Computed values

monoclinic Cm5Nb2O12 (C2/m, No. 12); r²SCAN; computed VBM–CBM gap: 0.77 eV
orthorhombic Pb(OH)Br (Pnma, No. 62); r2SCAN shifted to the HSE06 gap + spin-orbit coupling; n(0): 2.15; clamped-ion dielectric permittivity ε(∞): 4.63; index of refraction at 589 nm: 2.26; birefringence in the long-wavelength limit: 0.082; Δn(589 nm): 0.105; V-number: 14
Na2PuBr2Cl4 (C2/m); r2SCAN+rVV10; average volume per atom: 28.5 Å³ per atom
beta-FePO4; r2SCAN+U; shortest P–O bond length: 1.53 angstrom; shortest Fe–O bond length: 1.86 angstrom
tetragonal NiCu2Au (I4/mmm, No. 139); r²SCAN; N(E_F) with SOC: 0.49 per eV per atom
MoFeP2 (P63/mmc); r²SCAN; σ_abs/V for a small spherical nanoparticle in water at λ = 400–700 nm: 11 μm²/μm³; σ_abs/V for a small spherical nanoparticle in water at λ = 700–1350 nm: 5.4 μm²/μm³
monoclinic Y2Sc5 (C2/m, No. 12); r²SCAN; 4d-projected electron count per Y site in the occupied bands: 2.3; centroid of the occupied Y 4d PDOS (E_F = 0): -0.98 eV; 3d-projected electron count per Sc site in the occupied bands: 1.7; centroid of the occupied Sc 3d PDOS (E_F = 0): -0.85 eV
tetragonal Ti4CuAg (P4/mmm, No. 123); r²SCAN; imaginary dielectric function ε_2 (interband only) at 3 eV: 12; imaginary dielectric function ε_2 (interband only) at 5 eV: 6.1
orthorhombic C3H8MnN2O6 (Pna2_1, No. 33); r2SCAN+U+rVV10; energy above the convex hull: 177 meV per atom; mass density: 1.86 g/cc
rhombohedral Cu9Se8 (R3m, No. 160); r²SCAN; DOS(E_F): 0.74 per eV per atom
triclinic ZnNi9O10 (P-1, No. 2); r2SCAN+U; total magnetic moment per atom: 0.10 μB/atom
tetragonal MnFePd14 (P4/mmm, No. 123); r²SCAN; shortest Fe–Pd bond length: 2.71 angstrom; smallest palladium–palladium separation d_min: 2.72 angstrom; shortest Mn–Pd bond length: 2.73 angstrom
hexagonal Sm3Co11B4 (P6/mmm, No. 191); r²SCAN (remark: 4f moments left out); relative change in magnetic moment per unit volumetric strain, (dM/M)/(dV/V): 1.36; K: 173 GPa
trigonal NiSb2O6 (P321, No. 150); r2SCAN+U; electron effective mass: 0.24 m₀
SmMgGa (P-62m); r²SCAN; average Bader volume per Sm atom: 22.1 Å^3; average Bader volume per Mg atom: 8.5 Å^3; average Bader volume per Ga atom: 39.7 Å^3
SrIr6Si4 (P-6m2); r²SCAN; stiffness coefficient c11: 392 GPa; stiffness coefficient c12: 155 GPa; stiffness coefficient c13: 175 GPa; stiffness coefficient c33: 368 GPa; stiffness coefficient c44: 116 GPa
In4AsSe3 (I4/mmm); r2SCAN+rVV10; color coordinate L*: 59; a* coordinate in CIELAB color space: -4; CIELAB b* (+ yellow, − blue): -19; CIELAB chroma C*: 20
YPtAl5 (P4/mmm); r²SCAN; color coordinate L*: 78; a* coordinate in CIELAB color space: -4; CIELAB b* (+ yellow, − blue): 2; CIELAB chroma C*: 4
triclinic C8H8N2O2 (P-1, No. 2); r2SCAN+rVV10; shortest C–H bond length: 1.08 angstrom; shortest O–N bond length: 1.24 angstrom; smallest nitrogen–nitrogen separation d_min: 1.34 angstrom; smallest carbon–carbon separation d_min: 1.38 angstrom
rhombohedral Sc3Zr5N8 (R-3m, No. 166); r²SCAN; average Bader volume per Sc atom: 8.9 Å^3; average Bader volume per Zr atom: 11.3 Å^3; average Bader volume per N atom: 13.2 Å^3
hexagonal CsV3O6(SeO3)2 (P6_3, No. 173); HSE06; computed E_g^dir: 4.08 eV; computed electronic band gap E_g with SOC included: 4.01 eV
RhPBr2 (P3m1); HSE06; computed E_g^dir: 2.69 eV; computed electronic band gap E_g with SOC included: 1.69 eV; computed E_g^dir (with SOC): 2.61 eV
orthorhombic PrPtSn (Pnma, No. 62); r²SCAN; intensity reflection coefficient at 450 nm: 41 %; intensity reflection coefficient at 550 nm: 41 %; intensity reflection coefficient at 633 nm: 47 %; intensity reflection coefficient at 650 nm: 49 %
calcium ferrite (CaFe2O4); HSE06; computed VBM–CBM gap: 2.78 eV [observed: band gap = 1.9 eV (orthorhombic)]
tetragonal RuPt3 (P4/nmm, No. 129); r²SCAN; K_0: 286 GPa
hexagonal RuNb3S6 (P6_322, No. 182); r²SCAN; shear elastic modulus: 83.6 GPa; Young's modulus: 201 GPa; transverse contraction ratio: 0.20; mass density: 5.49 g/cc; K: 113 GPa; universal elastic anisotropy (A_U): 0.05
hexagonal LaIr4Ga (P6/mmm, No. 191); r²SCAN; N(E_F) with SOC: 0.72 per eV per atom
trigonal Mg4Pd2Ag3 (P-3m1, No. 164); r²SCAN; Pd 4d projected DOS at the Fermi level (states/eV per Pd atom): 0.16; Ag 4d projected DOS at the Fermi level (states/eV per Ag atom): 0.035
monoclinic Zr6Ga2C (P2_1/c, No. 14); r²SCAN; shortest Zr–C bond length: 2.31 angstrom; shortest Zr–Ga bond length: 2.74 angstrom
orthorhombic LiCuUS3 (Cmcm, No. 63); r²SCAN; Cu local moment: -0.05 μ_B; U local moment: 1.93 μ_B
monoclinic Co3Ir2 (P2/c, No. 13); r²SCAN; average Bader volume per Co atom: 10.3 Å^3; average Bader volume per Ir atom: 15.8 Å^3
cubic MgPtBi (F-43m, No. 216); r²SCAN; 5d-projected electron count per Pt site in the occupied bands: 9.3; centroid of the occupied Pt 5d PDOS (E_F = 0): -3.29 eV; 6s-projected electron count per Bi site in the occupied bands: 1.8; centroid of the occupied Bi 6s PDOS (E_F = 0): -11.24 eV; 6p-projected electron count per Bi site in the occupied bands: 3.7; centroid of the occupied Bi 6p PDOS (E_F = 0): -3.37 eV